- NaAg3Br3I (No. 123): DFT-HSE06 theoretical band gap 1.81 eV
- scandium phosphate (No. 14): DFT-PBEsol speed of sound (shear waves, polycrystal) 5.546 km s⁻¹, ΘD (elastic) 874.3 K